When CaO6Sc2Zr in R32, no. 155 is calculated with SevenNet-l3i5 (machine-learned potential), the frequency of the lowest Γ-point optical mode (negative values denote imaginary frequencies) is -228.8 cm⁻¹.
We ran PET-OMat-S (machine-learned potential) on OSSn in P213, no. 198 (uniaxial ε_[110] = +3%, ε⊥ = 0) and found that its E_strain is 4.902 meV atom⁻¹ and its σ_uniaxial (tensile > 0) is 3.020 GPa.